Within r2SCAN meta-GGA, Fe4Zn9 (I-43m) is found to have a volume of 13.5 Å³/atom. Within HSE06 hybrid DFT, Ag2SiS3 (#14) is found to have a formation energy of -0.48 eV/atom.